Calculated properties

| Compound | Space group | System | Functional | Remark | Strain energy per atom [meV per atom] |
|---|---|---|---|---|---|
| Hf3Ti3CoSeS | P-6 | -1.6% biaxial strain in the (0001) plane | HSE06 hybrid DFT | doubtful | 6.594 |